Calculated properties

We ran DFT-PBE on Mn2Ti4Si2Ge3 (space group Ibam) and found that its volume is 16 Å³/atom. When ZrW2MoN4 (zirconium tungsten molybdenum nitride) (space group P2/m) (-3% biaxial strain in the (001) plane) is calculated with PET-OMAD-S (machine-learned potential), the volume is 10 Å³/atom.